trigonal TiCo2IrSi5 (P3m1, #156) / DFT (LDA) / density of electronic states g(E) within roughly 0.2 eV on either side of the Fermi level: 0.551 states/eV per atom
trigonal Cu6CAs2 (P-31m, #162), at 10 GPa / DFT-HSE06 / density of electronic states g(E) within roughly 0.2 eV on either side of the Fermi level: 0.086 states/eV per atom
monoclinic Co3PtCu4 (P2/m, #10), -1.6% biaxial strain in the (001) plane / DFT-PBEsol / density of electronic states g(E) within roughly 0.2 eV on either side of the Fermi level: 0.967 states/eV per atom / spin polarization around the Fermi energy: -62.85 % / max. atomic spin moment ms: 1.706 μB / E_strain: 3.954 meV per atom / mean in-plane stress σ∥ (positive = tensile): -3.401 GPa
tetragonal HfTe (P4/nmm, #129) / DFT (LDA) / density of electronic states g(E) within roughly 0.2 eV on either side of the Fermi level: 0.524 states/eV per atom / mean Fermi speed: 3.587 10⁵ m/s